{"compound": "Mo3Gd2O12", "space_group": "P213, no. 198", "method": "r2SCAN", "shear modulus μ [GPa]": 14, "elastic modulus [GPa]": 37}
{"compound": "AcSi2", "space_group": "P6/mmm, no. 191", "method": "r2SCAN+rVV10", "calculated energy gap [eV]": 0.00}
{"compound": "SiC", "space_group": "P42/mnm, no. 136", "method": "HSE06", "calculated min. direct gap [eV]": 3.83, "measured": "SiC (3C, F-43m): smallest direct gap = 6.0 eV (298 K)"}
{"compound": "Cs3Bi2Cu3O6", "space_group": "R-3m", "system": "(01-15) surface", "method": "r2SCAN", "ionization potential [eV]": 2.70}